Calculated properties

compound; space group; functional; result
PbPuCl6; R-3; r²SCAN+rVV10; "nearest-neighbour Pu–Cl distance 2.60 Å; nearest-neighbour Pb–Cl distance 2.88 Å"
MnGa2I2Cl6; C2/m; r²SCAN+U+rVV10; "nearest-neighbour Ga–Cl distance 2.22 Å; nearest-neighbour Ga–I distance 2.47 Å; nearest-neighbour Mn–Cl distance 2.55 Å"
Mo3CrGa2C2; P3m1; r²SCAN; "nearest-neighbour Cr–C distance 2.01 Å; nearest-neighbour Mo–C distance 2.11 Å; nearest-neighbour Cr–Ga distance 2.73 Å; nearest-neighbour Mo–Ga distance 2.73 Å"
Zn2InTeO6; C2/c; r²SCAN; "nearest-neighbour Zn–O distance 1.94 Å; nearest-neighbour Te–O distance 1.95 Å; nearest-neighbour In–O distance 2.15 Å"
C10H11ClN2OS; P-1; r²SCAN+rVV10; nearest-neighbour C–Cl distance 1.80 Å
Li3VS4; P-43m; r²SCAN+rVV10; "nearest-neighbour V–S distance 2.15 Å; nearest-neighbour Li–S distance 2.44 Å"
Sr6Au(CN2)2N3; P21212; r²SCAN; "nearest-neighbour C–N distance 1.23 Å; nearest-neighbour Au–N distance 2.10 Å; nearest-neighbour Sr–N distance 2.52 Å"
Ni3Cu; R-3m; r²SCAN; "dNN(Ni–Ni) 2.45 Å; dNN(Cu–Cu) 2.47 Å"
neodymium(III) iodate; P21/c; r²SCAN; "nearest-neighbour I–O distance 1.81 Å; nearest-neighbour Nd–O distance 2.41 Å"
Ca3Ag3Au; R-3; r²SCAN; "dNN(Ag–Ag) 2.93 Å; nearest-neighbour Ca–Ag distance 2.96 Å; nearest-neighbour Ca–Au distance 2.97 Å; dNN(Au–Au) 3.02 Å"
KAlSnS4; I-4; r²SCAN+rVV10; "nearest-neighbour Al–S distance 2.27 Å; nearest-neighbour Sn–S distance 2.40 Å; nearest-neighbour K–S distance 3.08 Å"
KTl2PdF6; P21/c; r²SCAN; "nearest-neighbour Pd–F distance 1.95 Å; nearest-neighbour K–F distance 2.56 Å; nearest-neighbour Tl–F distance 2.60 Å"
Cs4Ce3NdS8; R-3m; r²SCAN+rVV10; "nearest-neighbour Nd–S distance 2.87 Å; nearest-neighbour Ce–S distance 2.88 Å; nearest-neighbour Cs–S distance 3.50 Å"
magnesium aluminium oxide; Pnma; r²SCAN; "nearest-neighbour Al–O distance 1.76 Å; nearest-neighbour Mg–O distance 1.97 Å"
Ti2Mo2Ru; I4/mmm; r²SCAN; "dNN(Mo–Mo) 2.65 Å; nearest-neighbour Ti–Ru distance 2.67 Å"
CrTiVSe4; Cm; r²SCAN; "nearest-neighbour Ti–Se distance 2.52 Å; nearest-neighbour Cr–Se distance 2.53 Å; nearest-neighbour V–Se distance 2.55 Å"